First-principles data

Cr$_{2}$PCl (R3m, rhombohedral) was studied in rev-vdW-DF2, where its formation energy from the elements equals 0.1 eV atom⁻¹. Within PET-OMAD-S (machine-learned potential), Na$_{4}$IrO$_{4}$ (I4/m, tetragonal) (under 5 GPa pressure) (remark: without LO-TO splitting) is found to have a top zone-centre optical mode of 720 cm⁻¹. Within GGA-PBE, Mn2Ta2O7 (Fd-3m) (remark: not the ground state) is found to have a largest single-site spin moment (m$_{max}$) of 4.960 μB. Within GGA-PBEsol, Na2Mn3VO8 (R-3m) (at 4 GPa) is found to have a volumetric strain of -2.721 %. cubic PbTiO$_{3}$ (relaxed from Pm-3m) was studied in GGA-PBEsol, where its relative energy vs. the I4/m polymorph equals -3.89 meV/atom. TiNbVN$_{3}$ (Imm2, orthorhombic) (+1.5% axial strain in the [100] direction) was studied in GGA-PBE, where its calculated band gap equals 0.0 eV. Ti$_{4}$CoNi$_{3}$Si$_{4}$ (Pm, monoclinic) was studied in MACE-MPA-0 (machine-learned potential) (remark: without LO-TO splitting), where its top zone-centre optical mode equals 395 cm⁻¹. Within GGA-PBEsol, Ti$_{8}$N$_{5}$ (P$\bar{4}$m2, tetragonal) (ε$_{biax}$ = +1.5% in the (100) plane, all other strains zero) is found to have a DOS near E$_{F}$ (about ±0.4 eV) of 0.563 states/eV per atom, a strain energy of 7.213 meV/atom and an avg. in-plane stress (+ = tension) of 6.833 GPa. Sr2ZrRuO6 (I4/m) (-1% biaxial strain in the (001) plane) was studied in GGA-PBEsol, where its net magnetization equals 0.2 μB/atom. Within GGA-PBEsol, PtNiGeSi (Pm, monoclinic) is found to have a formation energy from the elements of -0.5 eV atom⁻¹. Within GGA-PBEsol, CaI2 (Pnnm) (+1.6% uniaxial strain along [010], other dimensions held) is found to have a strain energy of 0.909 meV/atom and a uniaxial stress (tension positive) of 0.452 GPa. Th$_{2}$SbO$_{2}$I (P4mm, tetragonal) was studied in r²SCAN (remark: doubtful: it relaxed to a cell whose proportions differ from the given one's by over 8%), where its C$_{33}$ equals 13.43 GPa, its C$_{44}$ equals 20.33 GPa, its ν (Hill average) equals 0.131, its isotropic aggregate V$_{P}$ equals 2.784 km s⁻¹, its polycrystalline transverse sound velocity equals 1.815 km s⁻¹ and its Debye characteristic temperature from elastic data equals 202.9 K.